Calculated properties

At the r2SCAN level, (110) cleavage of disilicon dinitride oxide (Si2N2O) (Cmc21) (sinoite, c < b < a, separation between layers spaced 1.47 Å, N outermost on each face) shows a rigid separation energy (at a rigid opening of 0.15 Å) of 0.239 J/m², a rigid separation energy (at a rigid opening of 0.3 Å) of 0.777 J/m², a rigid separation energy (at a rigid opening of 0.45 Å) of 1.431 J/m², a rigid separation energy (at a rigid opening of 0.6 Å) of 2.100 J/m², a rigid separation energy (at a rigid opening of 0.8 Å) of 2.924 J/m² and a rigid separation energy (at a rigid opening of 1.05 Å) of 3.779 J/m². At the r2SCAN level, a Ga atom (bonded to 4 O; 3.41 Å from the defect) at an O vacancy with one H 2.7 Å away (charge -1; as H on metal; the missing O was bonded to 1 In, 1 Ga and 1 Zn; the metals nearest to the vacant site are In at 1.3 Å, Ga at 1.6 Å, Zn at 2.7 Å, In at 3.1 Å and Ga at 3.4 Å) in InGaZnO4 quenched into the amorphous state at 270 K ps⁻¹ (remark: not checked against measurements; a learned potential made the glass; metals trap two of the electrons, and in HSE06 such forms are almost never as stable as charge +1; without the cell's charged background, about 0.2 eV higher per unit of positive charge; with the core hole its sign may differ) shows an initial-state Ga 1s binding-energy shift (relative to its element's mean in the defect-free film) of -0.08 eV and an initial-state Ga 1s binding-energy shift (relative to the same atom without the defect) of 0.05 eV. At the r²SCAN+rVV10 level, the reaction SiH3Cl(g) → SiH2Cl* + H* (dissociative adsorption) at neighbouring atoms of two dimers in one row (bare Si and bare Si) on hydrogen-passivated (2×1) reconstruction of the silicon (001) surface, outside the reaction site (A = 2.36 nm² per surface cell) shows a length of the new Si-Si bond in the product of 2.33 Å and a length of the new H-Si bond in the product of 1.49 Å. At the CCSD(T)//ωB97X-D3(BJ) level, the dissociative (e,2e) reaction of gas-phase Zr(GeH3)Cl3 leading to neutral Zr(GeH3)Cl2 and the Cl⁺ ion (remark: not checked against measurements) shows a thermochemical threshold energy at 0 K of 18.01 eV. According to RPBE//rev-vdW-DF2, adsorbed CH3CH(CH3)NCCH3 on Ni–Si-terminated NiSi(010) (lattice constants ordered b < a < c) (remark: the same calculation in rev-vdW-DF2 missed its lab check) has a formation energy (against CH4(g), NH3(g) and H2(g)) of 4.75 eV. According to B2GP-PLYP-D3(BJ)//ωB97X-D3(BJ), electron-impact ionization of gaseous NbCl5(thf) releasing the atomic ion Cl⁺ and leaving neutral NbCl4(thf), with 2 outgoing electrons (thf: tetrahydrofuran) (remark: not checked against measurements) has a thermochemical threshold energy at 0 K of 15.91 eV. At the HSE06 ΔSCF on r²SCAN+rVV10 geometries level, an O atom (in CO2; bonded to C, and to Al of the surface) of reacted CO2 (turned into CH2NO2 (with NH2 from the slab, on Al)) on AlN(0001) surface with 3/4 of the topmost Al atoms terminated by NH2 and the remaining 1/4 by NH3 (surface coverage 1.00 nm⁻²) (remark: not checked against measurements; the slab has an unscreened polarization field; other products may be lower) shows a core-level O 1s binding-energy shift (relative to O bonded to C in gaseous CO2) of -5.35 eV. According to r2SCAN, interstitial Ir diffusion in hafnium diboride (HfB2) (P6/mmm) (remark: not checked against measurements) has a migration barrier (within the (001) plane) of 4.17 eV, a upper bound on the migration barrier (in all three dimensions) of 4.65 eV, an energy of the true interstitial above the lowest form, where it takes a host atom's site of 3.82 eV and a migration barrier as a true interstitial, never resting on a host atom's site of 0.35 eV. At the HSE06 level, N_O-F complex near the a-HfO2/a-In2O3 interface (in the amorphous In2O3, 5.5 Å away from interface 1) (remark: one site in one model; includes a wider rearrangement of the stack; a lower state of another sort isn't counted; an unsure charge correction; not checked against measurements) shows a binding energy (positive if bound) relative to a free F atom (Fermi level at the CBM of amorphous In2O3) of 3.60 eV. At the HSE06-D3(BJ)//r²SCAN+rVV10 level, the ligand transfer F* + SiBr4 → Br* + SiFBr3, which hands Br to a top Al atom (originally bonded to 5 F) on fivefold-coordinated site on the α-AlF3 (01-12) surface (surface area of 1.92 nm² per cell) (remark: not checked against measurements) shows an energy of the most strongly bound state found (relative to the separated reactants) of -1.21 eV. According to LC-ωPBE-D3(BJ)/SMD//B3LYP-D4 with no outer waters, the aqueous conversion of [Ge(C7H5O3)(OH)3(H2O)] (trigonal bipyramidal, singlet, ligand bound by 1 carboxyl O, protonated at phenolic O) to [Ge(C7H4O3)(OH)2(H2O)] (trigonal bipyramidal, singlet, ligand bound by 1 carboxyl O and 1 phenolic O) (balanced by liquid water; ligand, in any protonation state: salicylate) (remark: not checked against measurements) has a standard Gibbs energy change at 25 °C of -6.9 kJ/mol. According to optB88-vdW//rev-vdW-DF2, the reaction CH2C(CH)CH2* → CH2C(C)CH2* + H* on Al/Ru-terminated RuAl(110) (remark: the same calculation in rev-vdW-DF2 missed its lab check) has an activation barrier from the adsorbed reactant of 0.63 eV. According to binary-encounter-Bethe (BEB) theory on G0W0 levels//ωB97X-D3(BJ), gaseous SiH2(CF3) (name: dihydrido(trifluoromethyl)silicon) (remark: this method missed its lab check) has a peak total electron-impact ionization cross section of 8.78 Å². According to ωB97M-V/C-PCM//B3LYP-D4, the Ge-O bond-breaking step in wet etching of SiGe (modeled by the GeH2(SiH3)-OH cluster) by liquid water (microsolvated by 3 additional waters, in pure water, associative channel) (remark: this method missed its lab check) has a Gibbs energy barrier at 25 °C (largest rise from the reactants or any minimum reached first) of 107.6 kJ/mol and a log10 of the Eyring rate per bond in s⁻¹ (25 °C, in pure water) of -6.1. According to r2SCAN, Ge_Hf in hafnium nitride (HfN) (Fm-3m) (element-rich limits at μi = μi(pure element) or where a vacancy formation energy reaches zero, other compounds neglected) (remark: not checked against measurements) has a solution energy (Hf-rich, Ge from bulk Ge) of 5.10 eV and a solution energy (N-rich, Ge from bulk Ge) of 4.21 eV. At the r²SCAN ΔSCF on r²SCAN+rVV10 geometries level, a C atom (bonded to H and 2 C, and to Pt of the surface) of intact adsorbed hexafluoroacetylacetone (enol) on bare Pt(111) slab (surface coverage 0.94 nm⁻²) (remark: not checked against measurements) shows a core-level C 1s binding-energy shift (relative to C bonded to H and 2 C in gaseous Hhfac, after adding the adsorbate-free surface's work function) of -1.73 eV, an initial-state part of the C 1s shift (relative to C bonded to H and 2 C in gaseous Hhfac, after adding the adsorbate-free surface's work function) of 1.32 eV and a final-state (screening) part of the C 1s shift (relative to C bonded to H and 2 C in gaseous Hhfac, after adding the adsorbate-free surface's work function) of -3.05 eV.